First-principles data

| Crystal | Symmetry | Method | EFG tensor eigenvalue Vzz for Mg [×10²¹ V/m²] | Asymmetry parameter of the electric field gradient at Mg | Magnitude of e²qQ/h at the Mg site [MHz] | Highest nuclear quadrupole resonance frequency of magnesium [MHz] |
|---|---|---|---|---|---|---|
| tetragonal ordered La2Mg0.5Zn2.5 | P4/mmm, no. 123 | r²SCAN | -0.85 | 0.00 | 4.10 | 1.23 |